Computed values

β-trisilicon tetranitride, Fe atom occupying a Si lattice site, net magnetization 4 μB (q = 0), 5 μB (q = -1) by r2SCAN (remark: the spin is unsure; may be a broken-symmetry spin state) → offset ΔQ of the potential energy curve minima for charge states 0 and -1 0.79 amu^½ Å, largest atomic displacement between the 0 and -1 charge states 0.07 Å
bixbyite diindium trioxide (Ia3̄, no. 206), missing In atom, 6-fold O-coordinated In site, mean distance 2.19 Å, total magnetic moment 1 μB for q = 0 and 0 μB for q = -1 by HISS (remark: one charge is never the lowest (negative U)) → offset ΔQ of the potential energy curve minima for charge states 0 and -1 3.45 amu^½ Å, largest atomic displacement between the 0 and -1 charge states 0.13 Å
diamond cubic Si (Fd-3m), Au on Si's site next to interstitial F, net spin 1 μB at charge +1 and 2 μB at charge 0 by r2SCAN (remark: it has rearranged away from the named sites; the spin is unsure) → offset ΔQ of the potential energy curve minima for charge states +1 and 0 2.50 amu^½ Å, largest atomic displacement between the +1 and 0 charge states 0.25 Å
V_O defect in the interface region of a-Al₂O₃ on a-InGaZn₄O₇, layer: amorphous InGaZn₄O₇, distance from interface 2: 1.4 Å, bonded atoms: 2 In + 2 Zn by HSE06 (remark: one site in one model; the glass itself may hold the carrier; not converged with the cell's size; a lower structure may be missing; this method missed its lab check; includes rebonding) → total mass-weighted displacement, +2/0 13.6 amu^½ Å
m-zirconium(IV) oxide, Os atom occupying a Zr lattice site, N↑ − N↓ equivalent to 1 μB at q = -3 and 0 μB at q = -4, higher-lying local minimum at q = -3 by HISS (remark: one charge is never the lowest (negative U)) → offset ΔQ of the potential energy curve minima for charge states -3 and -4 2.10 amu^½ Å, largest atomic displacement between the -3 and -4 charge states 0.14 Å
monoclinic hafnium(IV) oxide, Al atom occupying a Hf lattice site, net magnetization 1 μB (q = 0), 0 μB (q = -1) by r2SCAN (remark: the same atoms are lower as another defect) → offset ΔQ of the potential energy curve minima for charge states 0 and -1 2.46 amu^½ Å, largest atomic displacement between the 0 and -1 charge states 0.15 Å
zinc-blende GaAs (F-43m), P on Ga's site, net spin 0 μB at charge +2 and 1 μB at charge +1 by HISS → offset ΔQ of the potential energy curve minima for charge states +2 and +1 2.21 amu^½ Å, largest atomic displacement between the +2 and +1 charge states 0.11 Å
corundum (aluminum(III) oxide), Se atom occupying an O lattice site, net magnetization 1 μB (q = +1), 0 μB (q = 0) by HSE06 (remark: one charge is never the lowest (negative U)) → offset ΔQ of the potential energy curve minima for charge states +1 and 0 1.34 amu^½ Å, largest atomic displacement between the +1 and 0 charge states 0.14 Å